{"formula": "NaZnSO4F", "sg": "C2/c, monoclinic", "case": "neutral vacancy on the O sublattice (V_O) (site 2 of 2), 32-atom supercell, elemental reference states", "xc": "GGA-PBEsol", "defect formation energy [eV]": 2.81}
{"formula": "Ti6Al2O", "sg": "Fm-3m", "case": "neutral Ti vacancy, 36-atom cell, from the pure elements", "xc": "r2SCAN+D3(BJ)-ATM", "defect formation energy [eV]": 2.67}
{"formula": "Sr2CaI6", "case": "neutral vacancy on the I sublattice (V_I) (next to 3 Sr) in a sheet, 45-atom supercell, elemental reference states", "xc": "r²SCAN", "defect formation energy [eV]": 3.87}
{"formula": "Mo2Si", "sg": "I4/mcm", "case": "neutral Mo vacancy, 24-atom cell, Si-rich", "xc": "r²SCAN", "defect formation energy [eV]": 1.67}
{"formula": "In2GaAsSb2", "sg": "I-4m2", "case": "neutral Ga-on-Sb antisite, 30-atom cell, from the pure elements", "xc": "PET-OMAD-S (machine-learned potential)", "defect formation energy [eV]": 1.16}
{"formula": "Pd6CuBi", "sg": "P4/mmm, tetragonal", "case": "neutral vacancy on the Pd sublattice (V_Pd) (next to 4 Cu and 8 Pd), 32-atom supercell, elemental reference states", "xc": "PET-MAD-S 1.6 (machine-learned potential)", "defect formation energy [eV]": 1.45}
{"formula": "K2PbHfSe4", "sg": "P2/m, monoclinic", "case": "neutral K-on-Pb antisite (K_Pb), 32-atom supercell, elemental reference states", "xc": "LDA", "remark": "doubtful: it includes the strain energy of another functional's geometry", "defect formation energy [eV]": -0.50}
{"formula": "In3AlP2As2", "sg": "C2, monoclinic", "case": "neutral native In interstitial (In_i), 32-atom supercell, elemental reference states", "xc": "GGA-PBEsol", "remark": "doubtful", "defect formation energy [eV]": 3.26}